Computed values

MS-PBEl run on B20 NiSi in P213, Mg substituting for Si, 1 in 16 finished: near-Fermi-level density of states (DOS, window half-width ≈ 0.4 eV) = 0.309 states/eV per atom
r2SCAN+SOC run on WAlO4 (100) in Cmmm, no. 65, 15.9 Å film finished: work function Φ = 7.09 eV
PBEsol run on Pt2Pd3 in I4/mmm, no. 139, lithium at the palladium position (next to 8 Pd and 4 Pt), 1 in 15 finished: substitution energy = -1.10 eV
TASK run on TaSi2 (tantalum disilicide) in P3212, no. 153 finished: near-Fermi-level density of states (DOS, window half-width ≈ 0.4 eV) = 0.266 states/eV per atom
r2SCAN+D3(BJ)+SOC run on ordered Hg0.2Zn0.8Te in I-4m2, no. 119 finished: directional harmonic mean hole mass ⟨1/mh*⟩⁻¹ = 0.156 mₑ
SevenNet-0+D3(BJ) (machine-learned potential) run on Mo3Zn2N in P4132, no. 213 finished: softest optical mode frequency at q = 0 (negative if unstable) = 90.72 cm^-1
r2SCAN run on Fe3Ni4Ga in Fmmm finished: V/N = 11.4 Å³ per atom
PBEsol run on Ta3NbCo8 in P-4m2, neutral Ta vacancy (next to 12 Co and 4 Ta), 24-atom cell finished: near-Fermi-level density of states (DOS, window half-width ≈ 0.4 eV) = 1.425 states/eV per atom, spin polarization ratio near the Fermi energy = -7.13 %, M_tot per cell = 2.68 μ_B, largest atomic spin magnetic moment = 0.199 μ_B
HSE06 run on Ag2ZnTiSe4 in C2, no. 5 finished: calculated band gap Eg = 1.81 eV
LDA run on Sn7Ge2Si5 in Imm2, As substituting for Sn (site 6 of 7), 1 in 14 (remark: doubtful: it includes the strain energy of another functional's geometry) finished: substitution energy = 0.23 eV
HSE06 run on HfS2Br2, isolated sheet finished: calculated maximum bandgap in the neighbourhood of the Fermi energy = 2.750 eV, calculated energy of the lowest unoccupied state relative to the highest occupied state = 2.750 eV
r2SCAN run on ZnMoO4 in P2/c, Ga substituting for Zn, 1 in 4 finished: length of lattice vector a = 4.636 Å, cell length b = 5.696 Å, unit-cell edge length c = 4.885 Å, average distance from the dopant site to its 6 nearest neighbors = 2.012 Å, relative variation of the volume per atom = -1.343 %
vdW-DF2 run on monoclinic sodium hexafluoroscandate, hydrogen at the fluorine position (site 1 of 3), 1 in 24 (remark: doubtful: it includes the strain energy of another functional's geometry) finished: substitution energy = 5.29 eV
r2SCAN+rVV10 run on ordered Hf0.5Ti0.5S2 in C2/m, no. 12, isolated sheet, 1 layer finished: EA = 5.70 eV
r2SCAN+rVV10 run on Y4CSn2 in I4/mmm, (100) surface, 11.8 Å film finished: specific surface energy = 1.36 J/m²
vdW-DF-C09 run on Co4Ni in I4/m, no. 87 (remark: doubtful: it includes the strain energy of another functional's geometry) finished: E_form = 0.01 eV atom⁻¹